Computed values

According to r2SCAN, L11 AgPt has a DOS near EF (about ±0.2 eV) of 0.377 states/eV per atom and a ⟨vF⟩ of 9.067 10⁵ m/s.

According to r2SCAN-L, CuPtAg (P4/nmm, no. 129) (same cell size and shape as CoPtCu) has a DOS near EF (about ±0.2 eV) of 0.325 states/eV per atom.

At the PBEsol level, TiFe2Co2Au (Imm2) (remark: doubtful) shows a DOS near EF (about ±0.2 eV) of 0.800 states/eV per atom, a spin polarization P close to the Fermi level of -36.57 % and a largest local magnetic moment (spin contribution) of 2.130 μB.

According to r2SCAN+D3(BJ), MnMgSi (P4/nmm, no. 129) (remark: not the ground state) has a DOS near EF (about ±0.2 eV) of 0.503 states/eV per atom, a spin polarization P close to the Fermi level of -26.66 % and a largest local magnetic moment (spin contribution) of 2.545 μB.

At the LDA level, Bi2Hf (P4/nmm, no. 129) shows a DOS near EF (about ±0.2 eV) of 0.412 states/eV per atom.

At the HSE06 level, PtCoSi4 (P4/mmm, no. 123) (at 3 GPa) shows a DOS near EF (about ±0.2 eV) of 0.199 states/eV per atom.

According to LDA, CoRhRu2 (P2/m, no. 10) (same cell size and shape as Ru2RhPt) has a DOS near EF (about ±0.2 eV) of 1.335 states/eV per atom, a ⟨vF⟩ of 4.070 10⁵ m/s and a largest local magnetic moment (spin contribution) of 0.047 μB.

According to optPBE-vdW, MoTiS3Se (P3m1, no. 156) has a DOS near EF (about ±0.2 eV) of 0.396 states/eV per atom.

According to HSE06, L10 CuAu (P4/mmm, no. 123) (-1.6% [001] uniaxial strain) has a DOS near EF (about ±0.2 eV) of 0.203 states/eV per atom.

At the r2SCAN+SOC level, Al3PtRhRu (Amm2, no. 38) ((001) in-plane biaxial strain of -1.5%) shows a DOS near EF (about ±0.2 eV) of 0.199 states/eV per atom.

At the rVV10 level, Hf3Se5Te (P3m1, no. 156) shows a DOS near EF (about ±0.2 eV) of 0.186 states/eV per atom, a Hill shear modulus of 21.68 GPa, an E_VRH of 53.65 GPa, an elastic constant C11 of 99.81 GPa, an elastic constant C12 of 20.43 GPa and an elastic constant C13 of 12.25 GPa.

At the OFR2 level, VTa2SiC4 (P3m1, no. 156) (same cell size and shape as Ta2NbSiC4) shows a DOS near EF (about ±0.2 eV) of 0.557 states/eV per atom.